DFT results

When atomic O on the Co/Si-terminated CoSi2(110) surface (1.2 O atoms/nm², most stable site) is calculated with rev-vdW-DF2, the vibrational wavenumber of O in the frozen host (lowest of its three modes) is 208 1/cm, the wavenumber ν̃ of the second highest of three localised oxygen vibrations in a static lattice is 557 1/cm and the highest of three vibrational eigenfrequencies with only the O atom free to move is 576 1/cm.